| Compound | Symmetry | Case | Method | Remark | Result |
|---|---|---|---|---|---|
| dissociation of adsorbed MoO₂I₂ into adsorbed MoOI₂ and O on Zn-precovered Mo(110) (14.3 Zn atoms per nm²) | - | slab cell with a surface area of 1.12 nm² | harmonic transition-state theory on r2SCAN+rVV10//rev-vdW-DF2 | the same calculation in rev-vdW-DF2 missed its lab check on clean surfaces' barriers; an adsorbed state may be short-lived; it may split as it lands; DFT didn't follow the whole path; may be too fast, as any rise to the separated fragments isn't counted | log10 of the forward rate constant in s⁻¹ (200 °C) -0.3; log10 of the forward rate constant in s⁻¹ (300 °C) 1.9; log10 of the forward rate constant in s⁻¹ (400 °C) 3.5 |
| Si₀.₅Ge₀.₅(100)(2×1) with two Cl per dimer (one on each atom) | - | etch step H(g) → H (on the site's neighbour Si), with the surface's Si-Si parted (the first reaction of H• near the Ge-Si back bond of (*Ge)(*Si)(*SiCl)GeCl), near the site: one Si that starts bonded to Si at 2.35, Si at 2.37, Si at 2.38 and Ge at 2.41 Å, 1.22 nm² cell | transition-state theory on HSE06-D3(BJ)//r2SCAN+rVV10 with a ωB97M-V cluster correction | r2SCAN+rVV10 missed its lab check on barriers; another bond may react more easily; one random arrangement of the alloy; semilocal DFT tends to lower or remove radicals' barriers; the saddle may be that of another motion | log10 of the rate of crossing the barrier in s⁻¹ (from the gas at 1 Torr, per free site, 25 °C) 3.7; log10 of the rate of crossing the barrier in s⁻¹ (from the gas at 1 Torr, per free site, 250 °C) 4.4; log10 of the rate of crossing the barrier in s⁻¹ (from the gas at 1 Torr, per free site, 600 °C) 4.8 |
| RhCl(CO)₂ on H/Rh(211) at an H precoverage of 11.2 atoms/nm² | - | slab cell with a surface area of 1.07 nm² | rev-vdW-DF2 | this method missed its lab check on clean surfaces | adsorption energy (negative if bound) -3.78 eV |
| short-circuited Cr/PbTiO₃/Cr heterostructure (tetragonal P4mm film, all layers (001)-oriented) | - | 16 cation planes thick, ending in TiO2 below and PbO above, bcc Cr strained to fit the film, abrupt single-domain model, polarized toward the top interface, planes counted from the interface that the polarization points away from | r2SCAN+rVV10 | not checked against measurements | mean cation Bader charge in cation plane 7 2.29 e; mean cation Bader charge in cation plane 8 1.43 e; mean cation Bader charge in cation plane 9 2.29 e; mean cation Bader charge in cation plane 10 1.43 e; mean cation Bader charge in cation plane 11 2.29 e; mean cation Bader charge in cation plane 12 1.43 e |
| SiO₂(101) (α-cristobalite, 4.9 single silanols/nm²) | - | reaction O-Ta(NMe2)4* → O-TaH(NMe2)3* + MeN=CH2 (β-hydride elimination; following O-H* + Ta(NMe2)5 → O-Ta(NMe2)4* + HNMe2; the grafted Ta is bonded to one O of the surface), A_cell = 1.63 nm² | HSE06-D3(BJ)//r2SCAN+rVV10 | not checked against measurements; a lower path may exist; the saddle may be that of another motion | activation barrier 1.92 eV; reverse barrier (from the adsorbed products) 0.13 eV; overall barrier (largest rise from any state to a later one, desorption included) 2.19 eV |
| otherwise uncovered germanium (001) surface with 2×1 periodicity | - | reaction SiH2CH3* → SiH2* + CH3* (decomposition of an adsorbed fragment; the group's CH3 moves to a surface Ge atom that is two bonds from its site, and its Si atom bonds to a surface Ge atom that is two bonds from its site) at the two atoms of one dimer (Ge-SiH2CH3 and Ge-H), in-plane supercell area 2.56 nm² | rev-vdW-DF2//r2SCAN+rVV10 | not checked against measurements; the reference surface relaxed to a lower form | reaction energy (to the product, at the best site found) 0.12 eV |
| amorphous In-Ga-Zn oxide (In:Ga:Zn = 3:2:1) | - | Ga atom (bonded to 5 O at 1.86 to 2.30 Å), defect-free, quenched sample 3 | LAK on r2SCAN geometries | such values missed their lab check; a learned potential made the glass | quadrupole coupling C_Q of ⁷¹Ga 12.1 MHz |
| amorphous SiO_x (x = 1.5) in a supercell of composition Si₄₄O₆₆ | - | reaction Si-Si + HCl → Si-Cl + H-Si of one molecule with one Si-Si bond, at one 2.38 Å Si–Si bond selected for a low-lying TS, attacked centre linked to 3 O and 1 Si, leaving centre to 2 O and 2 Si with its back bonds at 108°, 108° and 115° to that bond | transition-state theory on r2SCAN+rVV10 | not checked against measurements; the glass is a bond-switching model; other bonds change too; may be several orders of magnitude too high; the highest of 2 saddles; no tunnelling or back reaction | log10 of the rate constant in s⁻¹ (once the molecule is beside the bond, 25 °C) -6.4; log10 of the rate per bond in s⁻¹ (in equilibrium with the gas at 1 bar, 25 °C) -7.0 |
| hydroxylated monoclinic HfO2(-111), with 2.3 terminal OH and 2.3 bridging OH per nm² | - | band of the O-H stretch of hydrogen-bonded OH bonded to two Hf (2 modes per cell) at the reacting site before the step O-H* + MoF6 → O-MoF5* + HF, 1.3 nm² cell | r2SCAN+rVV10 | not checked against measurements; other bonds also changed, which the equation doesn't show | infrared intensity (per cell, field normal to the surface) 75 km/mol |
| 4H-SiC | P6₃mc, hexagonal | B_Si-Ga_Si pair, ground-state configuration in each charge state | HSE06 | the pair may not be bound; not checked against measurements | transition level above the valence band top at a hydrostatic volume change of -1.5% (-1/-2) 1.070 eV; transition level above the valence band top at a hydrostatic volume change of +1.5% (-1/-2) 1.051 eV; transition level above the valence band top at -2% biaxial strain in the (001) plane (-1/-2) 1.069 eV; transition level above the valence band top at +2% biaxial strain in the (001) plane (-1/-2) 0.911 eV; transition level above the valence band top at -1% strain under uniaxial stress along [100] in the most favourable orientation (-1/-2) 1.026 eV; transition level above the valence band top at +1% strain under uniaxial stress along [100] in the most favourable orientation (-1/-2) 1.028 eV |
| inward hopping of B at the Ir (100) facet | - | 1.7 B/nm², most stable site at depth ≤ 2.15 Å → most stable site at 2.15–4.3 Å depth | rev-vdW-DF2 | not checked against measurements; the real surface reconstructs, unlike this one; a host atom moved far off its site; the saddle leads to a state with a displaced host atom; not the effective barrier, as the route passes a lower minimum that would trap the atom | energy of the saddle point relative to the starting site (without zero-point energy) 1.89 eV |
| amorphous Hf2Si2O5N2 | - | reaction Si-O + HBr → Si-Br + H-O of one molecule with one Si-O bond, at one 1.6 Å bond picked for a low transition state and for a low product, with the attacked Si bonded to 3 O and 1 N, and the leaving O to 1 Si and 1 Hf at an angle of 137° to the bond | transition-state theory on r2SCAN+rVV10 | not checked against measurements; a learned potential made the glass; other bonds change too; may be several orders of magnitude too high; the search is unsure in glasses with a metal; the highest of 2 saddles; rough, as the saddle's unstable mode wasn't resolved; the attacked bond doesn't fully break; no tunnelling or back reaction | log10 of the rate per bond in s⁻¹ (in equilibrium with the gas at 1 bar, 25 °C) -10.8 |
| a-InGaO (In:Ga = 1:1) | - | In atom (bonded to 5 O; 3.03 Å from the defect) at interstitial H (charge -1; as H on metal; nearest metals Ga at 1.8 Å, In at 2.1 Å, In at 2.3 Å, In at 3.0 Å and Ga at 3.3 Å) | r²SCAN | not checked against measurements; a learned potential made the glass; usually not the lowest form at this charge; without the cell's charged background, about 0.2 eV higher per unit of positive charge; with the core hole its sign may differ | initial-state In 1s binding-energy shift (relative to its element's mean in the defect-free film) -0.50 eV; initial-state In 1s binding-energy shift (relative to the same atom without the defect) -0.09 eV |
| anatase TiO₂:Bi,F (1 Bi replacing Ti, 1 F replacing O, 16-formula-unit cell) | - | most stable arrangement identified, P1 cell fully relaxed at 0 GPa, ideal anatase axis convention with a ≤ b | r2SCAN+rVV10 | not checked against measurements; functionals give different space groups; includes local shifts around the defects | mean polar displacement of Ti along a 0.004 Å; mean polar displacement of Ti along b 0.009 Å; mean polar displacement of Ti along c 0.026 Å |
| amorphous In-Zn oxide (In:Zn = 1:5) | - | O atom (bonded to 4 Zn; 3.06 Å from the defect) at an O vacancy holding one H (charge +1; as H on metal; the missing O was bonded to 1 In and 3 Zn; nearest metals In at 2.0 Å, Zn at 2.1 Å, Zn at 2.3 Å, Zn at 3.1 Å and Zn at 3.2 Å) | LAK on r2SCAN geometries | such values missed their lab check; a learned potential made the glass | quadrupole coupling C_Q of ¹⁷O 1.66 MHz |
| β-ZrF₄(100) with one ZrF₄ adunit | - | reaction ZrBr2* + 2 F* → ZrF2Br2(g) at the added Zr atom (originally bonded to 6 F), 1.54 nm² slab cell | RPBE//r2SCAN+rVV10 | not checked against measurements | desorption energy of the etch product -1.07 eV |
| equilibrium [Ca(C₆H₅O₇)(H₂O)₅]⁻ ⇌ [Ca(C₆H₅O₇)(OH)(H₂O)₃]²⁻ + H₂O + H⁺ in aqueous solution | - | ligand, in any protonation state: citrate | r2SCAN-D4/SMD//B3LYP-D4 with 12 explicit outer waters | the same calculation in ωB97M-V/SMD missed its lab check; the method's mean absolute error on like measurements is 2.6 log units | pKa at 25 °C 12.1 |
| gas-phase reaction SiHCl₂F + HF → SiHClF₂ + HCl | - | - | ωB97X-D3(BJ) | - | Si-Cl distance (reacting bond in the first reactant) 2.02 Å; Si-Cl Mayer bond order (reacting bond in the first reactant) 1.22; Hirshfeld charge on the Si in the first reactant 0.43 e; H-F distance (reacting bond in the second reactant) 0.93 Å; H-F Mayer bond order (reacting bond in the second reactant) 0.97 |
| CF₂ on AlN(101̄0) capped by one F per surface Al and one H per surface N | - | coverage 1.08 per nm², reacted: CF3 (with F from the surface, on Al) | r2SCAN+rVV10 | not checked against measurements; other products may be lower | reactive adsorption energy from the gas (negative if exothermic) -0.52 eV |
| amorphous Al2O3 on amorphous InGaZnO4 | - | Al atom (bonded to 4 O at 1.73 to 1.82 Å; 3.0 Å from the defect's centre; 5.4 Å into the amorphous Al2O3 from the interface) at In on Al's site (charge 0; 5.1 Å into the amorphous Al2O3 from the interface) in a stack | HSE06 ΔSCF | atoms' shifts narrowly missed their lab check; one small model of the interface; the frozen core made Al's shifts 12% off in test molecules | core-level Al 2p binding-energy shift (relative to the mean line inside the amorphous Al2O3 without the defect) 0.00 eV |
| initially clean rutile GeO₂(110) with 5.6 O atoms per nm² each replaced by 2 Br atoms | - | reaction O(surface) + 2 HBr(g) → 2 Br(surface) + H2O(g), 1.07 nm² slab cell | RPBE//r2SCAN+rVV10 | not checked against measurements; a rebuilt layer, which a real surface needn't reach; sensitive to the slab's thickness | mean reaction energy (from zero up to this coverage) -1.05 eV; mean reaction energy (from 3.7 per nm² up to this coverage) -2.85 eV |
| dangling bond on an As atom bonded to one Al, one Ga and one In, near the interface of Al₂O₃ with As-terminated In₀.₅Ga₀.₅As(001) | - | 1.1 Å into the In0.5Ga0.5As from interface 1, the upper As-terminated (001) face of In0.5Ga0.5As against Al2O3, total charge 0, reaction: As-H + H′2 → As-H′ + HH′ | r2SCAN+rVV10 + transition-state theory with a kT/h prefactor | one path at one site in one model; an end point may not be fully relaxed; more than one step, with one saddle converged; the path dips below its end; not checked against measurements | log10 of the zero-point-corrected reverse rate per second (at 125 °C) 5.5; log10 of the zero-point-corrected reverse rate per second (at 400 °C) 8.8 |
| aqueous [VOF(OH)3]²⁻ | - | distorted square pyramidal, doublet | ωB97M-V/SMD//B3LYP-D4 with no outer waters | - | intrinsic atomic orbital charge on V 1.43 e; intrinsic atomic orbital charge on the F ligand -0.72 e; mean intrinsic atomic orbital charge per hydroxide ligand -0.63 e; intrinsic atomic orbital charge on the oxo ligand -0.81 e; intrinsic atomic orbital charge on the most positive H 0.365 e; spin population on V 1.07 |
| reactant complex of the gas-phase protolysis TaH2Cp2I + HI → TaHCp2I2 + H2 | - | multiplicity: singlet | PW6B95-D3(BJ)//ωB97X-D3(BJ) | not checked against measurements | enthalpy at 298 K relative to the separated reactants -30.8 kJ/mol |
| C | Fd-3m | Al on C's site next to interstitial C, charge -2, spin 1/2, about Cs symmetry, nucleus: C with 3 C at 1.32 to 1.40 Å, part of the defect and with the most spin | HSE06 | - | isotropic ¹³C hyperfine coupling a 79.1 MHz; axial ¹³C hyperfine coupling b (A∥ = a + 2b) 77.5 MHz; net spin on the atom (in its Voronoi cell) 0.655 electrons; net s spin on the atom (in its PAW sphere) 0.025 electrons; net p spin on the atom (in its PAW sphere) 0.418 electrons |
| the gas-phase reaction Ru(C2H5)Cp(CO)2 + Si(CH3)(OSiH3)3 → Ru(CH3)Cp(CO)2 + Si(OSiH3)3(CH2CH3) | - | second reactant: a molecular model of a methyl; surface modeled: a low-k organosilicate | transition-state theory with Eckart tunneling on ωB97M-V//ωB97X-D3(BJ) | not checked against measurements; part of the path wasn't followed, so the barrier may be higher; another path may be far faster | log10 of the reaction probability per collision (100 °C, high-pressure limit) -47.7; log10 of the reaction probability per collision (200 °C, high-pressure limit) -39.3; log10 of the reaction probability per collision (300 °C, high-pressure limit) -33.8; log10 of the reaction probability per collision (400 °C, high-pressure limit) -29.9 |
| SiIN(C(CH3)(NCH(CH3)2))(CH(CH3)2) adsorbed on Ni/Si-terminated NiSi(010) (axes b < a < c) | - | - | rev-vdW-DF2 | this method missed its lab check | formation energy (against CH4(g), NH3(g), SiH4(g), HI(g) and H2(g)) 3.28 eV |
| gaseous CoCp(vtms)⁺ | - | quartet, cation of: (cyclopentadienyl)(vinyltrimethylsilane)cobalt | ωB97X-D3(BJ) | a ground state's spin is unsure | shortest Co-C distance (center to ligand) 2.135 Å; longest Co-C distance (center to ligand) 2.327 Å; Cp-Co-vtms angle 143 degrees |
| a-GaZnO (Ga:Zn = 2:1) | - | Ga atom (bonded to 4 O at 1.82 to 1.86 Å) (the lower in coupling of 2 such), defect-free, melt-quenched sample 3 | LAK on r2SCAN geometries | such values missed their lab check; a learned potential made the glass | quadrupole coupling C_Q of ⁷¹Ga 10.4 MHz |
| ordered Hf₀.₅Zr₀.₅O₂ | P1̄, triclinic | Ptᵢ, chemically ordered alloy | r²SCAN | - | distance from the Pt atom to its nearest neighbour, O (charge +4) 2.00 Å; distance from the Pt atom to its nearest neighbour, O (charge +2) 2.01 Å; distance from the Pt atom to its nearest neighbour, O (charge 0) 1.99 Å; distance from the Pt atom to its nearest neighbour, O (charge -2) 2.20 Å |
| gas-phase ion-pair formation e⁻ + Cu(thd)2 → Cu(thd)⁺ + thd⁻ + e⁻ | - | thd: 2,2,6,6-tetramethyl-3,5-heptanedionato | ωB97M-V//ωB97X-D3(BJ) | not checked against measurements | thermochemical threshold energy at 0 K 7.95 eV |
| a-InZnO (In:Zn = 1:1) | - | Zn atom (neighbours O at 1.93, 1.94 and 1.97 Å; H at 1.67 Å; nearest metal Zn at 2.72 Å; 1.67 Å from the defect) at an O vacancy holding two H (charge 0; as two H on metals; the missing O was bonded to 3 In; nearest metals In at 1.9 Å, In at 2.3 Å, In at 2.4 Å, Zn at 3.2 Å and Zn at 3.3 Å) | r2SCAN ΔSCF | not checked against measurements; a learned potential made the glass; includes a lasting rearrangement of the glass | core-level Zn 2p binding-energy shift (relative to its element's mean in the defect-free film) -0.17 eV |